Computed values

| Crystal | Symmetry | Case | Theory | Remark | Surface energy γ [J/m^2] |
|---|---|---|---|---|---|
| Ti2ZnO | Cmcm | (001) surface, 6.2 Å film | DFT (r2SCAN) | - | 1.6 |
| tetragonal CdHg₄Se₄Te (1 0 0) surface | I-4m2 | slab thickness = 8.8 Å | DFT (r2SCAN) | - | 0.2 |
| Zr2Co2Sn | Cmmm | (100) surface, 3.9 Å film | rev-vdW-DF2 | doubtful: it includes the strain energy of another functional's geometry | 1.9 |
| cubic Cl₆FeFr₂Na (1 1 0) surface | Fm-3m | slab thickness = 7.3 Å | hybrid DFT (HSE06) | - | 0.2 |